Calculated properties

According to r2SCAN, a Si vacancy with added H near the interface of SiO2 on Si(001) (model 3) (3.4 Å into the Si from interface 1) (remark: one site in one model; its rebonding leaves an atom further out short of a bond; this method missed its lab check) has a bond length Si-H (q = 0) of 1.491 angstrom, a harmonic ν(Si-H) at charge state 0 of 2106 1/cm, an anharmonic ν̃(Si–H) stretch, charge state 0 of 2005 1/cm, a harmonic vibrational frequency of the Si-D stretch, charge 0 of 1516 1/cm and an anharmonic Si-D stretch wavenumber at charge state 0 of 1463 1/cm.
According to HISS, Pt substituting for Ga in zinc blende GaP (net spin 0 μB at charge -1 and 1 μB at charge -2) (remark: the spin is unsure; a lower electronic state was found; such values missed their lab check) has a free-to-bound emission linewidth at 0 K (electron capture in charge state -1) of 0.13 eV.
According to PBEsol ΔSCF on r²SCAN+rVV10 geometries, a Hf atom (bonded to 4 Cl, and to O of the surface) of intact adsorbed HfCl4 on hydroxylated w-ZnO(0001) with a bridging OH coverage of 5.6 nm⁻² (coverage 0.92 per nm²) (remark: its lab check passed, but had no case like this; the slab has an unscreened polarization field; the slab's own field lowers the top's lines by roughly 0.2 eV against the substrate's; its calibration, in a metal, may not carry over; a bond of the surface opens; less sure, as electrons probably drifted into a level that the hole pulls down; less sure for a transition metal in a compound) has a BE(Hf 4f7/2) relative to E_vac of the surface prior to adsorption (single-line experimental calibration) of 19.82 eV.
According to rev-vdW-DF2 on r²SCAN+rVV10 geometries, the reaction Si-N + H2 → Si-H + H-N of one molecule with one Si-N bond in a-SiCN:H with 21 at.% H (modeled as Si46N32C26H28) (at one 1.74 Å bond picked as typical, with the attacked Si bonded to 2 N and 2 C, and the leaving N to 3 Si at angles of 90° and 129° to the bond) (remark: not checked against measurements; the glass is a bond-switching model; this glass's gap and easiest reactions may be those of defects) has an energy of the pre-reaction complex relative to the gas-phase molecule and the bare glass of 1.54 eV.
At the PBEsol on HSE06 geometries level, a defect pair of W substituting for Hf and Ga substituting for Hf in ordered Hf0.5Zr0.5O2 [Pc] (polar orthorhombic phase, Hf and Zr in alternate (001) planes, charge -2, spin 3/2, about C1 symmetry) shows a summed spin population Σρ(Ga) of 0.01 electrons, a summed spin population Σρ(Hf) of 0.05 electrons, a summed spin population Σρ(O) of 0.71 electrons, a summed spin population Σρ(W) of 1.99 electrons and a summed spin population Σρ(Zr) of 0.25 electrons.
According to DD-r²SCAN, a defect pair of a La vacancy and N substituting for O in rhombohedral perovskite LaAlO3 (in its lowest form at each charge) (remark: rough, as the host's stress is far from linear; its two charges lie on unlike sites or axes; not checked against measurements) has a pressure derivative of the (+1/-3) level position above the valence-band maximum of 0 meV/GPa and a pressure coefficient of the depth of the (+1/-3) charge transition level below the conduction band edge of -8 meV/GPa.
At the LAK on r²SCAN geometries level, a Zn atom (with a share of the trapped electrons; neighbours O at 1.92, 2.03 and 2.09 Å; nearest metal Zn at 2.58 Å; 1.6 Å from the defect) at an O vacancy (charge 0; the missing O was bonded to 3 In and 2 Zn; nearest metals Zn at 1.6 Å, In at 1.9 Å, In at 2.4 Å, Zn at 2.4 Å and In at 2.7 Å) in amorphous oxide of In and Zn in the atomic ratio 1:2 (remark: such values missed their lab check; a learned potential made the glass; includes a lasting rearrangement of the glass; the sign means little, as η is near 1) shows a nuclear quadrupole coupling constant C_Q of ⁶⁷Zn of -14.3 MHz and an asymmetry parameter of the nuclear quadrupole interaction of 0.90.
According to r²SCAN+rVV10 on r²SCAN geometries, cleavage fracture on a (111) plane decorated with Y_Rh substitutional defects in Rh [Fm-3m] (4.0 Y per nm² or 1 per 4 primitive cells of the plane, neutral cell, cut between atomic planes 2.19 Å apart) (remark: not checked against measurements; r2SCAN probably overstates the clean faces' magnetism) has a relaxed W_sep (total for the two surfaces) of 4.38 J m⁻².
At the PBEsol ΔSCF on r²SCAN+rVV10 geometries level, an Al atom (in C4H10AlO; bonded to O and C, and to Ge of the surface) of reacted AlMe2(OiPr) (split into C4H10AlO (on Ge and Si) and CH3 (on Si)) on bare Si0.5Ge0.5(100), with buckled dimers (p(2×2)) (coverage 0.82 per nm²) (remark: its lab check passed, but had no case like this; one random arrangement of the alloy; its calibration, in a metal, may not carry over; other products may be lower) shows a BE(Al 2p3/2) relative to E_vac of the surface prior to adsorption (single-line experimental calibration) of 78.91 eV.
At the r2SCAN level, interstitial Ag in B-Nb2O5 shows a Bader charge of the Ag atom in charge state +5 of 1.58 e, a Bader charge of the Ag atom in charge state +4 of 1.40 e, a Bader charge of the Ag atom in charge state +2 of 1.00 e and a Bader charge of the Ag atom in charge state +1 of 0.70 e.
At the collision-limit rate theory on ωB97M-V//ωB97X-D3(BJ) level, the gas-phase ligand exchange YCp3 + Al(CH3)3 → Y(CH3)Cp2 + Al(CH3)2Cp (remark: not checked against measurements; no saddle was found, and the real rate may be far lower) shows an upper limit to log₁₀ k at 100 °C (high-pressure limit, k in cm³ molecule⁻¹ s⁻¹) of -23.8, an upper limit to log₁₀ k at 200 °C (high-pressure limit, k in cm³ molecule⁻¹ s⁻¹) of -20.2, an upper limit to log₁₀ k at 300 °C (high-pressure limit, k in cm³ molecule⁻¹ s⁻¹) of -17.8 and an upper limit to log₁₀ k at 400 °C (high-pressure limit, k in cm³ molecule⁻¹ s⁻¹) of -16.2.
At the r²SCAN+rVV10 level, substitutional Hf on the B site (Hf_B) in freestanding monolayer h-BN (remark: depends on the cell's size; not checked against measurements) shows a charge-neutral formation energy using hcp hafnium and alpha-boron as chemical-potential references of 3.98 eV.
At the ωB97M(2) with measured sublimation enthalpies and rev-vdW-DF2's formation energy of the solid level, the reaction Sc(Me-amd)Cp2(g) + 2 SiHCl3(g) → ScSi(s) + SiCl4(g) + 5/2 CpH(g) + 1/4 C2H2(g) + HCN(g) + 5/4 H2(g) + 1/2 N2(g) + 2 HCl(g) (Me-amd: N,N'-dimethylacetamidinate) (remark: the same calculation in ωB97M-V missed its lab check) shows a ΔHr at 298 K of 6.74 eV.
At the PBEsol level, the close-packed ledges of alternating A and B character on the (0001) surface plane of Ti [P63/mmc] (unreconstructed, one layer high, from the vicinal (01-19) surface with terraces 11.3 Å wide, with two sorts of step in turn, for the Ti atom with 10 neighbours within 3.41 Å) shows an outward displacement from the bulk position normal to the vicinal surface of -0.07 angstrom, a mean signed deviation of bond lengths from their bulk values of -1.2 % and a centre of the occupied d band (εd − EF) of -1.14 eV.
According to binary-encounter-Bethe (BEB) theory on G0W0 levels//ωB97X-D3(BJ), gaseous ClNO2 (name: nitryl chloride) (remark: not checked against measurements) has a total electron ionization cross section at 15 eV of 0.539 Å², a total electron ionization cross section at 20 eV of 1.89 Å², a total electron ionization cross section at 30 eV of 4.26 Å², a total electron ionization cross section at 50 eV of 6.60 Å², a total electron ionization cross section at 70 eV of 7.36 Å² and a total electron ionization cross section at 100 eV of 7.49 Å².
According to r²SCAN+rVV10, polar orthorhombic (Pca21) ZrO2 with Eu on 6.25% of the cation sites and compensating vacancies on 1.56% of the O sites (stress-free, one quasi-random Zr30Eu2O63 cell) (remark: not checked against measurements) has a Hill bulk modulus, BH of 211 GPa and a shear modulus (Voigt–Reuss–Hill average) of 97 GPa.
According to r2SCAN, the recoil ejection of F from the surface of (111)-oriented Si slab with one Si-H bond per top atom, to which 1.7 HF per nm² is then added (kick along the outward normal to the F atom, which has 1 F-Si bond to the surface and lies 0.10 Å below the highest atom, 1.15 nm² cell at 0 K) (remark: Bader's method divides the host's own bonds unreliably) has an avg. Bader charge (bonded Si neighbors, pre-kick) of 2.07 e.
At the HISS level, an added N atom at a regular Si-Si bond near the Si4O5N2/Si(001) interface (1.0 Å into the Si from interface 1) (remark: one site in one model; shallow levels aren't counted) shows a ground-state charge state in the p-type limit (EF at the Si VBM) of 0.00 e and a stable defect charge at the n-type limit of the Si gap (EF = E_CBM) of -1 e.
According to RPBE on r²SCAN+rVV10 geometries, an MFM capacitor at V = 0 (film: Pca21 HfO2 (001), both electrodes: Mo (110)) (8 cation planes thick, bcc Mo strained to fit the film, abrupt single-domain model, polarization counted from cubic fluorite, with 1/2 N added for each outermost cation at its top interface, polarized away from the top interface) (remark: the same calculation in HSE06 missed its lab check) has an electron SBH at the interface on the tail side of the polarization vector of 1.78 eV, a Schottky barrier for electrons ΦBn (P toward the contact) of 2.19 eV, a hole Schottky barrier height with polarization pointing away from the interface of 2.80 eV and a Φp (P pointing toward the interface) of 2.39 eV.
According to optB88-vdW//rev-vdW-DF2, the reaction NiCp2* → Ni(cyclo[CCHCHCHCH])(Cp)* + H* on Ni/Si-terminated NiSi(111) precovered with 5.2 Cl per nm² (1.54 nm² cell) (remark: the same calculation in rev-vdW-DF2 missed its lab check on clean surfaces' barriers; the layer rearranges into a higher form than its reference, and a lower one may exist; the search may have missed a lower arrangement of the layer; any barrier to entering the layer is left out) has an apparent activation barrier, referenced to the gas-phase reactant of -0.19 eV.
At the LAK on r²SCAN geometries level, an In atom (bonded to 5 O and 1 H; to 6 O without the defect; 1.99 Å from the defect) at an O vacancy holding two H (charge +2; as one H on metal and a hydroxyl; the missing O was bonded to 2 In, 1 Ga and 1 Zn; nearest metals Zn at 2.0 Å, In at 2.2 Å, In at 2.3 Å, Ga at 2.5 Å and In at 3.4 Å) in amorphous In-Ga-Zn-O (In:Ga:Zn = 1:2:1) (remark: such values missed their lab check, which had only other elements; a learned potential made the glass) shows a quadrupole coupling constant C_Q of ¹¹⁵In of 163 MHz.
According to r²SCAN+rVV10, a surface C atom (bonded to 3 C, and to C of the adsorbate; 0.2 Å above the adsorbate-free surface's top heavy atom; one of 2 alike) beside reacted AlMe2Cl (split into CH2AlCl (on C), CH3 (on C) and H (on C)) on bare diamond(100), with symmetric dimers (2×1) (coverage 0.99 per nm²) (remark: other products may be lower) has a smallest bond length d(C–C) of 1.54 angstrom, a longest C–C bond length of 1.63 angstrom and a d(C_surf–C_ads) of 1.54 angstrom.
At the LAK on r²SCAN geometries level, an O atom (neighbours Ga at 1.87 Å (which has 3 O), In at 2.04 Å (5 O), In at 2.27 Å (5 O), Zn at 2.31 Å (4 O); 2.82 Å from the defect) at an O vacancy holding one H (charge 0; as H on metal; the missing O was bonded to 3 In and 1 Zn; nearest metals Zn at 1.8 Å, In at 2.2 Å, In at 2.4 Å, In at 2.6 Å and Zn at 3.0 Å) in amorphous InGaZnO4 (remark: not checked against measurements; a learned potential made the glass; it may ionize in a larger cell; this form is never the stable one in HSE06) shows a ¹⁷O isotropic hyperfine coupling constant of -82.0 MHz, a ¹⁷O hyperfine coupling Axx (smallest-magnitude principal value) of -68.0 MHz, an intermediate-magnitude principal component of the oxygen-17 hyperfine interaction of -68.0 MHz and a largest-magnitude principal component of the oxygen-17 hyperfine interaction of -108 MHz.
According to HSE06//r²SCAN+rVV10, the reaction H2O(g) → O(surface) + H2(g) on Ge(100)-(2×1), with one Cl on each dimer atom, after adsorbing 6.3 O per nm² (1.28 nm² cell) (remark: r2SCAN+rVV10 missed its lab check on metals; a rebuilt layer, which a real surface needn't reach) has a cumulative average reaction energy up to this coverage, starting from zero of 0.34 eV.